Computed values

At the r2SCAN+rVV10 level, a-Si0.536C0.214N0.25:H (16 at.% H, density 2.093 g/cm³) (remark: a learned potential made the glass) shows a minimum thermal conductivity at 300 K (Cahill-Pohl model) of 1.3 W/m·K, a Cahill–Pohl κ_min in the high-temperature limit of 1.6 W/m·K, a compressional wave velocity of 7.72 km s⁻¹ and a transverse acoustic velocity of 4.80 km s⁻¹.

At the r2SCAN+rVV10 level, amorphous Sb34Ge17Se49 (remark: a learned potential made the glass; its conductivities tend to be high) shows a minimum thermal conductivity at 300 K (Cahill-Pohl model) of 0.29 W/m·K, a Cahill–Pohl κ_min in the high-temperature limit of 0.29 W/m·K, a compressional wave velocity of 2.42 km s⁻¹ and a transverse acoustic velocity of 1.32 km s⁻¹.

At the r2SCAN+rVV10 level, amorphous Si oxynitride with 49% N (remark: a learned potential made the glass) shows a minimum thermal conductivity at 300 K (Cahill-Pohl model) of 1.4 W/m·K, a Cahill–Pohl κ_min in the high-temperature limit of 1.9 W/m·K, a compressional wave velocity of 8.34 km s⁻¹ and a transverse acoustic velocity of 4.80 km s⁻¹.

At the r2SCAN+rVV10 level, amorphous Ge27In15Te58 (remark: a learned potential made the glass; its conductivities tend to be high) shows a minimum thermal conductivity at 300 K (Cahill-Pohl model) of 0.27 W/m·K, a Cahill–Pohl κ_min in the high-temperature limit of 0.28 W/m·K, a compressional wave velocity of 2.47 km s⁻¹ and a transverse acoustic velocity of 1.33 km s⁻¹.

According to r2SCAN+rVV10, a-Si24.1O57.4Na18.5 (remark: a learned potential made the glass) has a minimum thermal conductivity at 300 K (Cahill-Pohl model) of 0.96 W/m·K, a Cahill–Pohl κ_min in the high-temperature limit of 1.1 W/m·K, a compressional wave velocity of 5.09 km s⁻¹ and a transverse acoustic velocity of 3.01 km s⁻¹.

According to r2SCAN+rVV10, amorphous Sn45Si29Ga26 oxide (remark: a learned potential made the glass) has a minimum thermal conductivity at 300 K (Cahill-Pohl model) of 0.94 W/m·K, a Cahill–Pohl κ_min in the high-temperature limit of 1.0 W/m·K, a compressional wave velocity of 4.98 km s⁻¹ and a transverse acoustic velocity of 2.75 km s⁻¹.

At the r2SCAN+rVV10 level, a-SiB1.326 (density 2.421 g/cm³) (remark: a learned potential made the glass) shows a minimum thermal conductivity at 300 K (Cahill-Pohl model) of 1.5 W/m·K, a Cahill–Pohl κ_min in the high-temperature limit of 2.1 W/m·K, a compressional wave velocity of 9.40 km s⁻¹ and a transverse acoustic velocity of 5.59 km s⁻¹.

According to r2SCAN+rVV10, a-Sn-Zn-Ge-O (cation ratio Sn:Zn:Ge = 52:28:20) (remark: a learned potential made the glass) has a minimum thermal conductivity at 300 K (Cahill-Pohl model) of 0.95 W/m·K, a Cahill–Pohl κ_min in the high-temperature limit of 1.1 W/m·K, a compressional wave velocity of 4.91 km s⁻¹ and a transverse acoustic velocity of 2.65 km s⁻¹.

At the r2SCAN+rVV10 level, amorphous Si71Na19Al10 oxide (remark: a learned potential made the glass; the cells have voids) shows a minimum thermal conductivity at 300 K (Cahill-Pohl model) of 0.96 W/m·K, a Cahill–Pohl κ_min in the high-temperature limit of 1.1 W/m·K, a compressional wave velocity of 5.28 km s⁻¹ and a transverse acoustic velocity of 3.21 km s⁻¹.

According to r2SCAN+rVV10, a-Si41.4O10N48.6 (remark: a learned potential made the glass) has a minimum thermal conductivity at 300 K (Cahill-Pohl model) of 1.5 W/m·K, a Cahill–Pohl κ_min in the high-temperature limit of 2.3 W/m·K, a compressional wave velocity of 9.64 km s⁻¹ and a transverse acoustic velocity of 5.58 km s⁻¹.

According to r2SCAN+rVV10, a-Hf-Ti-Zr-Sc-O (cation ratio Hf:Ti:Zr:Sc = 49:23:16:12) (remark: a learned potential made the glass) has a minimum thermal conductivity at 300 K (Cahill-Pohl model) of 1.0 W/m·K, a Cahill–Pohl κ_min in the high-temperature limit of 1.1 W/m·K, a compressional wave velocity of 5.25 km s⁻¹ and a transverse acoustic velocity of 2.75 km s⁻¹.

At the r2SCAN+rVV10 level, amorphous Sc-doped ZrO2 (18 cation % Sc) (remark: a learned potential made the glass) shows a minimum thermal conductivity at 300 K (Cahill-Pohl model) of 1.1 W/m·K, a Cahill–Pohl κ_min in the high-temperature limit of 1.3 W/m·K, a compressional wave velocity of 6.16 km s⁻¹ and a transverse acoustic velocity of 3.21 km s⁻¹.

According to r2SCAN+rVV10, amorphous Ga/Si-doped Nb2O5 (15 cation % Ga and 7 cation % Si) (remark: a learned potential made the glass) has a minimum thermal conductivity at 300 K (Cahill-Pohl model) of 0.83 W/m·K, a Cahill–Pohl κ_min in the high-temperature limit of 0.90 W/m·K, a compressional wave velocity of 4.46 km s⁻¹ and a transverse acoustic velocity of 2.59 km s⁻¹.

At the r2SCAN+rVV10 level, amorphous Sb38As22Te40 (remark: a learned potential made the glass; its conductivities tend to be high) shows a minimum thermal conductivity at 300 K (Cahill-Pohl model) of 0.26 W/m·K, a Cahill–Pohl κ_min in the high-temperature limit of 0.26 W/m·K, a compressional wave velocity of 2.33 km s⁻¹ and a transverse acoustic velocity of 1.22 km s⁻¹.

At the r2SCAN+rVV10 level, a-SiB (density 2.318 g/cm³) (remark: a learned potential made the glass) shows a minimum thermal conductivity at 300 K (Cahill-Pohl model) of 1.4 W/m·K, a Cahill–Pohl κ_min in the high-temperature limit of 1.9 W/m·K, a compressional wave velocity of 8.89 km s⁻¹ and a transverse acoustic velocity of 5.26 km s⁻¹.

At the r2SCAN+rVV10 level, amorphous antimony-phosphorus-tellurium (30 at.% Sb, 8 at.% P and 62 at.% Te) (remark: a learned potential made the glass; its conductivities tend to be high) shows a minimum thermal conductivity at 300 K (Cahill-Pohl model) of 0.25 W/m·K, a Cahill–Pohl κ_min in the high-temperature limit of 0.25 W/m·K, a compressional wave velocity of 2.30 km s⁻¹ and a transverse acoustic velocity of 1.21 km s⁻¹.

At the r2SCAN+rVV10 level, a-B6CN3 (density 2.279 g/cm³) (remark: a learned potential made the glass) shows a minimum thermal conductivity at 300 K (Cahill-Pohl model) of 1.8 W/m·K, a Cahill–Pohl κ_min in the high-temperature limit of 3.2 W/m·K, a compressional wave velocity of 11.0 km s⁻¹ and a transverse acoustic velocity of 6.45 km s⁻¹.

According to r2SCAN+rVV10, amorphous Y-doped SiO2 (15 cation % Y) (remark: a learned potential made the glass) has a minimum thermal conductivity at 300 K (Cahill-Pohl model) of 1.0 W/m·K, a Cahill–Pohl κ_min in the high-temperature limit of 1.2 W/m·K, a compressional wave velocity of 5.73 km s⁻¹ and a transverse acoustic velocity of 3.41 km s⁻¹.

At the r2SCAN+rVV10 level, amorphous indium-arsenic-selenium (17 at.% In, 48 at.% As and 35 at.% Se) (remark: a learned potential made the glass; its conductivities tend to be high) shows a minimum thermal conductivity at 300 K (Cahill-Pohl model) of 0.33 W/m·K, a Cahill–Pohl κ_min in the high-temperature limit of 0.34 W/m·K, a compressional wave velocity of 2.64 km s⁻¹ and a transverse acoustic velocity of 1.40 km s⁻¹.

At the r2SCAN+rVV10 level, amorphous arsenic-tellurium-selenium (11 at.% As, 28 at.% Te and 61 at.% Se) (remark: a learned potential made the glass; its conductivities tend to be high) shows a minimum thermal conductivity at 300 K (Cahill-Pohl model) of 0.25 W/m·K, a Cahill–Pohl κ_min in the high-temperature limit of 0.25 W/m·K, a compressional wave velocity of 2.14 km s⁻¹ and a transverse acoustic velocity of 1.15 km s⁻¹.

According to r2SCAN+rVV10, a-Al-Sr-Ti-O (cation ratio Al:Sr:Ti = 61:25:14) (remark: a learned potential made the glass) has a minimum thermal conductivity at 300 K (Cahill-Pohl model) of 1.1 W/m·K, a Cahill–Pohl κ_min in the high-temperature limit of 1.3 W/m·K, a compressional wave velocity of 6.12 km s⁻¹ and a transverse acoustic velocity of 3.27 km s⁻¹.

At the r2SCAN+rVV10 level, a-Sn-Si-Mg-Ga-O (cation ratio Sn:Si:Mg:Ga = 56:20:19:5) (remark: a learned potential made the glass) shows a minimum thermal conductivity at 300 K (Cahill-Pohl model) of 1.0 W/m·K, a Cahill–Pohl κ_min in the high-temperature limit of 1.1 W/m·K, a compressional wave velocity of 5.36 km s⁻¹ and a transverse acoustic velocity of 2.80 km s⁻¹.

According to r2SCAN+rVV10, amorphous Hf56Zr44 oxide (remark: a learned potential made the glass) has a minimum thermal conductivity at 300 K (Cahill-Pohl model) of 0.98 W/m·K, a Cahill–Pohl κ_min in the high-temperature limit of 1.1 W/m·K, a compressional wave velocity of 5.08 km s⁻¹ and a transverse acoustic velocity of 2.72 km s⁻¹.

At the r2SCAN+rVV10 level, a-Al-Ti-O (cation ratio Al:Ti = 58:42) (remark: a learned potential made the glass) shows a minimum thermal conductivity at 300 K (Cahill-Pohl model) of 1.3 W/m·K, a Cahill–Pohl κ_min in the high-temperature limit of 1.7 W/m·K, a compressional wave velocity of 7.26 km s⁻¹ and a transverse acoustic velocity of 3.87 km s⁻¹.

At the r2SCAN+rVV10 level, amorphous Y90Hf10 oxide (remark: a learned potential made the glass) shows a minimum thermal conductivity at 300 K (Cahill-Pohl model) of 0.93 W/m·K, a Cahill–Pohl κ_min in the high-temperature limit of 1.1 W/m·K, a compressional wave velocity of 5.51 km s⁻¹ and a transverse acoustic velocity of 2.85 km s⁻¹.

At the r2SCAN+rVV10 level, a-(La0.61Al0.39)2O3 (remark: a learned potential made the glass) shows a minimum thermal conductivity at 300 K (Cahill-Pohl model) of 0.81 W/m·K, a Cahill–Pohl κ_min in the high-temperature limit of 0.89 W/m·K, a compressional wave velocity of 4.85 km s⁻¹ and a transverse acoustic velocity of 2.42 km s⁻¹.

At the r2SCAN+rVV10 level, amorphous silicon-arsenic-tellurium-selenium (8 at.% Si, 48 at.% As, 18 at.% Te and 26 at.% Se) (remark: a learned potential made the glass; its conductivities tend to be high) shows a minimum thermal conductivity at 300 K (Cahill-Pohl model) of 0.28 W/m·K, a Cahill–Pohl κ_min in the high-temperature limit of 0.28 W/m·K, a compressional wave velocity of 2.35 km s⁻¹ and a transverse acoustic velocity of 1.26 km s⁻¹.

According to r2SCAN+rVV10, amorphous As16P5Se79 (remark: a learned potential made the glass; its conductivities tend to be high) has a minimum thermal conductivity at 300 K (Cahill-Pohl model) of 0.24 W/m·K, a Cahill–Pohl κ_min in the high-temperature limit of 0.25 W/m·K, a compressional wave velocity of 2.09 km s⁻¹ and a transverse acoustic velocity of 1.09 km s⁻¹.

At the r2SCAN+rVV10 level, a-Al-Ti-La-O (cation ratio Al:Ti:La = 61:29:10) (remark: a learned potential made the glass) shows a minimum thermal conductivity at 300 K (Cahill-Pohl model) of 1.3 W/m·K, a Cahill–Pohl κ_min in the high-temperature limit of 1.5 W/m·K, a compressional wave velocity of 6.75 km s⁻¹ and a transverse acoustic velocity of 3.63 km s⁻¹.

According to r2SCAN+rVV10, a-Al-Si-Sr-O (cation ratio Al:Si:Sr = 58:22:20) (remark: a learned potential made the glass) has a minimum thermal conductivity at 300 K (Cahill-Pohl model) of 1.0 W/m·K, a Cahill–Pohl κ_min in the high-temperature limit of 1.2 W/m·K, a compressional wave velocity of 5.82 km s⁻¹ and a transverse acoustic velocity of 3.25 km s⁻¹.

At the r2SCAN+rVV10 level, amorphous germanium-sulfur (21 at.% Ge and 79 at.% S) (remark: a learned potential made the glass; its conductivities tend to be high) shows a minimum thermal conductivity at 300 K (Cahill-Pohl model) of 0.30 W/m·K, a Cahill–Pohl κ_min in the high-temperature limit of 0.30 W/m·K, a compressional wave velocity of 2.45 km s⁻¹ and a transverse acoustic velocity of 1.27 km s⁻¹.

According to r2SCAN+rVV10, a-Ta-La-O (cation ratio Ta:La = 65:35) (remark: a learned potential made the glass) has a minimum thermal conductivity at 300 K (Cahill-Pohl model) of 0.70 W/m·K, a Cahill–Pohl κ_min in the high-temperature limit of 0.74 W/m·K, a compressional wave velocity of 3.91 km s⁻¹ and a transverse acoustic velocity of 2.04 km s⁻¹.